Computed values

Within harmonic transition-state theory on rev-vdW-DF2, the reaction of adsorbed H2O with adsorbed O to form 2 adsorbed OH on the Co/Si-terminated (100) surface of CoSi (remark: this method missed its lab check on barriers) is found to have a log10 of the reverse rate constant in s⁻¹ at 300 °C, per site at unit coverages of 7.9.
Within r2SCAN, polar orthorhombic (Pca21) Hf0.5Zr0.5O2 with Si on 6.25% of the cation sites (clamped to the polar phase's (001) plane at 0% biaxial strain, in its own lowest orientation, one quasi-random Hf15Zr15Si2O64 cell) (remark: not checked against measurements) is found to have a minimum pseudocubic lattice parameter of 5.034 angstrom, an intermediate axis length of the pseudocubic unit cell of 5.042 angstrom and a length of the longest pseudocubic cell edge of 5.320 angstrom.
atomic O adsorbed on Ir(111), with a quarter layer of O in fcc hollows (2×2) (coverage 0.98 per nm²) was studied in r2SCAN+rVV10, where its shortest adsorbate–surface O–Ir distance equals 2.01 angstrom.
The reaction Mo(CO)6 → Mo(CO)5* + CO at a full inhibitor layer of acetylacetone (enol) (bound by Hacac + NH2* → C5H7O2* + NH3; 3.4 per nm²), less one molecule per cell, on amorphous Si3N4 with 4.3 NH2 and 4.3 NH per 100 Å² of surface (1.16 nm² cell, gas at 10 Pa) was studied in transition-state theory on rev-vdW-DF2//r2SCAN+rVV10 (remark: not checked against measurements; from a constrained structure, not a true saddle; its edge-sharing tetrahedra may be unusually reactive; one patch of a glass that a learned potential made; the slab has a lower form; with estimated vibrations), where its log10(net TOF / s⁻¹) at 150 °C, without competing reactions equals -19.5, its log10(net TOF / s⁻¹) at 250 °C, without competing reactions equals -15.8 and its log10(net TOF / s⁻¹) at 350 °C, without competing reactions equals -13.3.
nitrogen incorporated in place of oxygen in the amorphous In2O3 network (at an O site originally bonded to In at 2.12 Å, In at 2.15 Å, In at 2.17 Å, In at 2.47 Å, Fermi level at the conduction band minimum, against ½N2 and ½O2) was studied in DD-PBE0 (remark: a learned potential made the glass; not checked against measurements, and a related check on crystals missed; a single hole may be bound too weakly; one site in one model), where its formation energy in charge state 0 equals 4.61 eV.
Within r2SCAN on r2SCAN+rVV10 geometries, a Cl atom (bonded to 2 Zr of the surface; one of 2 alike) of the adsorbed product of the step HfCl3* → HfCl2* + Cl* (earlier: HfCl4 dissociates at its bond to Cl) on bare monoclinic ZrO2(-111) (coverage 0.75 per nm²) (remark: the product may have lower forms) is found to have an atoms-in-molecules (AIM) charge on Cl in the ground state of -0.70 e, a Cl Bader charge (core-hole state, incl. hole charge) of 0.03 e and a gain in QTAIM electron population of the adsorbate due to the core hole (exaggerates the charge transfer) of 0.21.
Within r2SCAN+rVV10, a wurtzite AlN(0001) capacitor with shorted VN(110) electrodes (8 cation planes thick, rock-salt VN strained to fit the film, abrupt single-domain model) (remark: this method missed its lab check; the electrode is strained by up to 7.3%; an electrode reconstructed; includes any change in the interface's bonding) is found to have an n-type Schottky barrier for P away from the electrode relative to P toward it of 0.51 eV, a ferroelectric modulation of the electron barrier height after scaling to a thick film (polarisation away from minus towards the electrode) of 0.52 eV and an effective screening length of 0.017 angstrom.
A C atom (in C9H24HfN3; bonded to 2 H, N and C; one of 3 alike) of the adsorbed product of the step Si-H* + Hf(NEtMe)4 → Si-Hf(NEtMe)3* + HNEtMe on Si(100)-(2×1), with one H on each dimer atom (coverage 0.85 per nm²) was studied in PBEsol ΔSCF on r2SCAN+rVV10 geometries (remark: not checked against measurements; the product may have lower forms), where its C 1s BE shift from C with 2 H, N and C as bonded neighbors in TEMAH vapor equals -0.05 eV.